First-principles data

Cu substituting for Ti at the Σ5 (310)[001] symmetric tilt grain boundary in rock-salt TiN, one solute atom per 0.57 nm² by DFT-PBEsol (remark: not checked against measurements) -> change in ideal work of separation per segregant atom, Rice-Wang thermodynamic model, segregant at its most favourable site on either fracture surface (negative if embrittling) -0.41 eV
(EtCp)Rh(CO)2 + CH<sub>3</sub>SH gas-phase protolysis to Rh(CH<sub>3</sub>S)(CO)<sub>2</sub> + EtCpH, EtCpH: 1-ethylcyclopentadiene by PBE0-D3(BJ)//ωB97X-D3(BJ) (remark: the same calculation in ωB97M-V missed its lab check on transition metals' reaction enthalpies) -> enthalpy of reaction at 298 K 100.8 kJ/mol
perovskite cell of 8 SrTiO<sub>3</sub> units with co-substitution of 4 Sr by Ca and 4 Ti by Hf, one quasi-random cell, stress-free, space group P1, pseudocubic axes a ≤ b ≤ c, single domain at 0 K and fixed strain by r2SCAN+rVV10 with PBEsol's Born charges and ε∞ (remark: this method missed its lab check; the perovskite cell's tilts and polarity may come from its cation order; the cell is polar, so this may be a frozen ferroelectric's response; omits the quantum motion that keeps real SrTiO3 non-polar) -> mean static dielectric constant ε<sub>0</sub> 64.3, static dielectric constant ε<sub>0</sub> in the a direction 91.7, static dielectric constant along b 51.0, static dielectric tensor component ε<sub>cc</sub> 50.2
surface reaction CH<sub>3</sub>CH* → CH<sub>2</sub>CH* + H* over θ-CuAl<sub>2</sub>(101) (Al/Cu termination) by optB88-vdW//rev-vdW-DF2 (remark: not checked against measurements) -> energy of reaction with all species adsorbed separately 0.05 eV
amorphous Ga-Zn oxide (Ga:Zn = 5:1), O atom (bonded to 2 Ga and 2 Zn; 3.82 Å from the defect) at interstitial H (charge +1; as a hydroxyl; nearest metals Ga at 2.3 Å, Zn at 2.3 Å, Ga at 2.7 Å, Ga at 3.0 Å and Ga at 3.6 Å) by HSE06 on r2SCAN geometries (remark: such values missed their lab check; a learned potential made the glass) -> oxygen-17 quadrupolar coupling C_Q 3.43 MHz
zinc-blende BN, C–vacancy complex (C<sub>B</sub>–V<sub>B</sub>), charge +1, spin 3/2, about Cs symmetry, nucleus: N with 3 B at 1.52 to 1.53 Å, 2.81 Å from the atom with the most spin, mean of 2 alike by DFT-HSE06 -> local p-channel spin population (PAW-sphere projection) 0.469 electrons
Co substituting for Al at the coincidence interface of Al-terminated θ-CuAl2(001) with N-terminated WC-type TaN(0001), one solute atom per 1.08 nm², matched at 3:15 surface cells, rotated by 15°, TaN strained by 0.1% and -3.7% by DFT-r2SCAN (remark: this method missed its lab check; an idealized interface, with no sites tried inside the TaN; may depend strongly on the coverage; the conductor would break within itself first; the fracture surfaces are metastable) -> change in Griffith work of interfacial separation per solute atom (Rice-Wang, negative if embrittling), solute on the CuAl<sub>2</sub> fracture surface -0.82 eV, segregation-induced change in W<sub>sep</sub> per unit area (solute staying on the CuAl<sub>2</sub> fracture surface) -0.12 J/m^2
atomic I adsorbed on Ru(0001) precovered with 1.3 dmpd per nm², 1.59 nm² cell, dmpd: 2,4-dimethylpentadienyl by rev-vdW-DF2 -> nearest-neighbour I_ads–Ru_surf distance 2.75 Å
gaseous Co(N(CH3)2)(tmeda)Cl, tmeda: tetramethylethylenediamine by ωB97M-V//ωB97X-D3(BJ) -> multiplicity of the most stable spin state 4
reaction RhF6(g) + 2 Al(CH3)2Cl(g) + 3 H2(g) → RhAl(s) + Al(CH3)Cl2(g) + 3 CH3(g) + 6 HF(g) by CCSD(T) with measured sublimation enthalpies and rev-vdW-DF2's formation energy of the solid -> enthalpy of reaction at 298 K -7.62 eV
Nb interface diffusion at the Mo(110) ∥ TiN(111) CSL interface (Ti termination), matched at 14:13 surface cells, rotated by 0.8°, TiN strained by 0.2% and -2.7% by DFT-r2SCAN (remark: this method missed its lab check; an idealized interface) -> activation enthalpy of diffusion in the [-111] direction, including any defect formation enthalpy 4.27 eV, activation enthalpy of diffusion in the [1-12] direction, including any defect formation enthalpy 4.27 eV, minimum activation energy over directions, referenced to bulk diffusion -0.17 eV, ΔQ + E<sub>seg</sub> for the direction of lowest activation energy, with ΔQ = Q<sub>gb</sub> − Q<sub>bulk</sub> -0.10 eV
a 4-atom Co cluster on bare monoclinic WO3(001), lowest form found, unreacted with the surface by DFT-PBEsol (remark: the same calculation in r2SCAN+rVV10 missed its lab check; may include a change of the surface itself; an atom lies within the surface; includes the cost of raising sunken adatoms to the surface) -> energy gain per atom on clustering of isolated adatoms (positive if clustering is favorable) -0.10 eV, binding energy of one atom to the rest of the adsorbed cluster, relative to an isolated adatom (positive if bound) 0.43 eV
5-layer stack of WS<sub>2</sub> in AbA BcB CbC BaB AcA stacking, sites lettered from the bottom, anions in capitals by optB86b-vdW (remark: not checked against measurements; this method probably binds layers somewhat too strongly) -> interlayer binding energy E<sub>b</sub> per interface 25.18 meV/Å²
bulk GaN (P63mc) in which hafnium occupies 6.25% of the gallium positions (impurity density 2.7×10²¹ cm⁻³), periodic array of neutral dopants, at the undoped r2SCAN lattice by DFT-r2SCAN (remark: not checked against measurements) -> Δ(E<sub>F</sub> − E<sub>CBM</sub>) on switching on spin-orbit coupling for the pristine host in the rigid-band approximation (RBA) at the same n-type carrier density -0.001 eV
PtAl2 (space group Fm-3m), fluorite-type structure, in biaxial tension in (100), equal strains in the plane, free along its normal by DFT-r2SCAN -> Al–Al distance for the most elongated neighbor pair under 10% biaxial strain 3.244 Å
the gas-phase protolysis WH3(O)F + H2 → WH4(O) + HF by PBE0-D3(BJ)//ωB97X-D3(BJ) (remark: the same calculation in ωB97M-V missed its lab check on transition metals' reaction enthalpies) -> enthalpy of reaction at 298 K 181.2 kJ/mol
the reaction Al(C2H5)3(g) + 1/3 [CuI]3(g) → Cu(s) + Al(C2H5)2I(g) + 1/2 C2H4(g) + 1/2 C2H6(g) by RPBE//rev-vdW-DF2 (remark: this method missed its lab check, putting depositions too far uphill) -> free energy of reaction, ΔG<sub>r</sub>, at 200 °C and a partial pressure of 1 bar for each gas -1.10 eV, free energy of reaction, ΔG<sub>r</sub>, at 300 °C and a partial pressure of 1 bar for each gas -1.17 eV, free energy of reaction, ΔG<sub>r</sub>, at 400 °C and a partial pressure of 1 bar for each gas -1.23 eV
amorphous In-Ga-Zn oxide (In:Ga:Zn = 4:2:3), O vacancy holding one H (charge -1; with two electrons trapped on metals) by DFT-r2SCAN (remark: not checked against measurements; a learned potential made the glass; with the core hole its sign may differ; most sites may ionize in a larger cell; some sites include a lasting rearrangement of the glass; most sites are probably less stable than at charge +1) -> 1σ scatter in the initial-state O 1s XPS binding-energy shift among 23 sites, each averaged over the O within 4 Å of the defect, relative to the same atoms without it 0.08 eV
single Cu adatom on the Al(111) surface alloy with 25 at.% Zn in the outermost layer by transition-state theory on r2SCAN+rVV10 (remark: not checked against measurements; the added element's arrangement is assumed; the prefactor is assumed, and may be tenfold off) -> per-path rate constant for adatom exchange with a surface atom at 25 °C 6.2e+10 s⁻¹, per-path rate constant for adatom exchange with a surface atom at 100 °C 1.3e+11 s⁻¹
amorphous phase of InGaZnO<sub>4</sub> (270 K/ps quench), O atom (bonded to 1 Ga and 2 Zn; 2.88 Å from the defect) at an O vacancy holding one H (charge -1; as H on metal; the missing O was bonded to 1 In, 1 Ga and 2 Zn; nearest metals Ga at 1.7 Å, Zn at 1.9 Å, In at 2.1 Å, Zn at 2.2 Å and Zn at 3.4 Å) by HSE06 on r2SCAN geometries (remark: such values missed their lab check; a learned potential made the glass; metals trap two of the electrons, and in HSE06 such forms are almost never as stable as charge +1) -> oxygen-17 quadrupolar coupling C_Q 3.78 MHz
β-Si<sub>3</sub>N<sub>4</sub>(0001) with OH and NH coverages of 6.0 and 6.0 nm⁻², etch step (*N)2(*NH)Si(OH) + HF(g) + NH3(g) → (*N)2(*NH)SiF + H2O(g) + NH3(g) (HF replacing OH, with NH3 as the proton's relay), 1.50 nm² cell by RPBE//r2SCAN+rVV10 (remark: not checked against measurements; a proton is already shared or passed in the adsorbed state; the surface is metastable, as it has a lower form) -> pre-reaction coadsorption energy of the two molecules (negative values indicate binding) -0.82 eV
4H-SiC (space group P6<sub>3</sub>mc, hexagonal), Ti–C complex (Ti<sub>Si</sub>–C<sub>i</sub>), 4H polytype, charge -1, spin 1/2, on the quasi-cubic site of Si, about Cs symmetry, nucleus: Ti with 5 C at 1.91 to 2.09 Å, part of the defect, 1.91 Å from the atom with the most spin by DFT-HSE06 (remark: not checked against measurements) -> C<sub>Q</sub>(⁴⁷Ti) -48.1 MHz, η<sub>Q</sub> 0.20
aminated m-HfO<sub>2</sub>(001) (3.8 bridging NH<sub>2</sub>, 3.8 bridging OH per nm²) with adsorbed XeF<sub>2</sub>, coverage 0.95 per nm², reacted: split into Xe (unbound) and 2 × F (on Hf), 2 Xe-F bonds opened by ωB97M-V//r2SCAN+rVV10 (remark: not checked against measurements; the surface is metastable, as it has a lower form; other products may be lower) -> adsorption energy with surface reaction, referenced to the gas-phase molecule (exothermic negative) -3.76 eV
amorphous In-Zn oxide (In:Zn = 1:5), O atom (bonded to 2 In and 2 Zn; 3.29 Å from the defect) at an O vacancy holding one H (charge +1; as H on metal; the missing O was bonded to 2 In and 2 Zn; nearest metals Zn at 1.9 Å, In at 2.2 Å, In at 2.4 Å, Zn at 2.7 Å and Zn at 3.6 Å) by DFT-r2SCAN (remark: such values missed their lab check; a learned potential made the glass) -> oxygen-17 quadrupolar coupling C_Q 4.24 MHz, asymmetry parameter η of the electric field gradient tensor 0.62
the reactant complex of the gas-phase oxidative addition Ru(PF3)4 + CH4 → RuH(CH3)(PF3)4, singlet by ωB97X-D3(BJ) -> interatomic distance R(C-H) for the bond cleaved during the reaction 1.13 Å, C-H MBO (bond broken on reaction) 0.85, d(Ru–C) for the bond formed by the reaction 2.72 Å, MBO of the Ru–C bond that forms in the reaction 0.21, d(Ru–H) for the bond formed by the reaction 2.03 Å, MBO of the Ru–H bond that forms in the reaction 0.16
clean Co(0001) surface, C atom (in CO; bonded to O, and to 3 Co of the surface) of reacted COS (split into CO (on Co) and S (on Co)), coverage 1.19 per nm² by RPBE ΔSCF on r2SCAN+rVV10 geometries (remark: not checked against measurements; other products may be lower) -> C 1s BE shift (adsorbate-free surface WF added, ref. C bound to O and S in COS gas) -5.12 eV
Ti(CH<sub>3</sub>)Cl<sub>3</sub> + CH<sub>3</sub>CH(CH<sub>3</sub>)OH → Ti(CH<sub>3</sub>CH(CH<sub>3</sub>)O)Cl<sub>3</sub> + CH<sub>4</sub> (protonolysis, gas phase) by PBE0-D3(BJ)//ωB97X-D3(BJ) (remark: the same calculation in ωB97M-V missed its lab check on activation energies) -> activation enthalpy at 298 K relative to the separated reactants on the singlet surface 18.6 kJ/mol
orthorhombic RhSi (space group Pnma, orthorhombic), Ar<sub>i</sub> migration, at rest Ar takes a site of Si and pushes that atom out by RPBE on rescaled r2SCAN geometries (remark: not checked against measurements; the small cell strains the interstitial, raising its energy; the small cell strains the saddle, raising its energy; a lower path may have been missed) -> activation energy for migration along [010] neglecting zero-point energy 1.31 eV, E<sub>m</sub> along [010] (incl. r2SCAN ZPE) 1.30 eV
a-In<sub>2</sub>O<sub>3</sub>, In atom (with a share of the trapped electrons; neighbours O at 2.09, 2.14, 2.14 and 2.28 Å; nearest metal In at 3.08 Å; 1.81 Å from the defect) at an O vacancy with one H 3.8 Å away (charge -1; as H on metal; the missing O was bonded to 3 In; the metals nearest to the vacant site are In at 1.8 Å, In at 1.9 Å, In at 2.2 Å, In at 3.5 Å and In at 3.5 Å) by r2SCAN ΔSCF (remark: not checked against measurements; a learned potential made the glass; it may ionize in a larger cell; metals trap two of the electrons, and in HSE06 such forms are almost never as stable as charge +1; without the cell's charged background, about 0.2 eV higher per unit of positive charge) -> In 3d XPS binding energy shift vs. the mean over In atoms in the defect-free film -0.21 eV
MoS2 (space group P63/mmc), 2H polytype, in tension along [0001], other stresses relaxed by optB88-vdW -> σ<sub>true</sub> at 15% tensile strain 1.83 GPa
the reaction Al(N(CH3)2)2(acac)* → Al(N(CH3)2)(acac)* + N(CH3)2* on Al-terminated Ni2Al3(10-11), acac: acetylacetonate by harmonic transition-state theory on rev-vdW-DF2 (remark: this method missed its lab check on barriers) -> log10 of the forward rate constant in s⁻¹ at 200 °C 8.3, log10 of the forward rate constant in s⁻¹ at 300 °C 9.2, log10 of the forward rate constant in s⁻¹ at 400 °C 9.8, log10 k<sub>b</sub> (s⁻¹ per site, unit coverages) at 300 °C 7.1, log10 of the reactive sticking coefficient at 300 °C 0.0
gaseous GaH2(NiPr2), name: (diisopropylamido)dihydridogallium by binary-encounter-Bethe (BEB) theory on G0W0 levels//ωB97X-D3(BJ) (remark: not checked against measurements) -> electron ionization (EI) cross-section peak energy 74 eV